First-principles data

- Ag2SbGaO4 in P-3m1: PBEsol elastic constant C33 365.1 GPa, elastic constant C44 13.28 GPa, Poisson's ratio (Hill average) 0.383, longitudinal speed of sound in a polycrystal 4.643 km/s, transverse speed of sound in a polycrystal 2.019 km/s, elastic Debye temperature 282.1 K
- Mo2BSn in P63/mmc: PBEsol elastic constant C33 312.2 GPa, elastic constant C44 117.3 GPa, Poisson's ratio (Hill average) 0.291, longitudinal speed of sound in a polycrystal 5.835 km/s, transverse speed of sound in a polycrystal 3.170 km/s, elastic Debye temperature 429.6 K
- Ta2ZrN3 in P-62c: PBEsol elastic constant C33 612.3 GPa, elastic constant C44 170.0 GPa, Poisson's ratio (Hill average) 0.252, longitudinal speed of sound in a polycrystal 6.637 km/s, transverse speed of sound in a polycrystal 3.820 km/s, elastic Debye temperature 555.1 K
- TiAlCu2 in P4/nmm: PBEsol elastic constant C33 143.7 GPa, elastic constant C44 102.7 GPa, Poisson's ratio (Hill average) 0.362, longitudinal speed of sound in a polycrystal 5.606 km/s, transverse speed of sound in a polycrystal 2.610 km/s, elastic Debye temperature 368.5 K